With r2SCAN, we obtain for the Al 2p core level of Sc6Pd5Al in Cmmm (reference: aluminium, in space group 225) a BE relative to E$_{F}$ of 71.71 eV, a XPS binding energy shift of -0.99 eV, an initial-state BE shift of -0.94 eV and a core-hole screening contribution to the binding energy shift of -0.05 eV.
With r2SCAN, we obtain for Sc 2p core-level photoemission in hexagonal ScAgAl in P$\bar{6}$m2, hexagonal (reference: scandium, in space group 194) a BE relative to E$_{F}$ of 398.73 eV, a XPS binding energy shift of 0.43 eV, an initial-state BE shift of 0.38 eV and a core-hole screening contribution to the binding energy shift of 0.06 eV.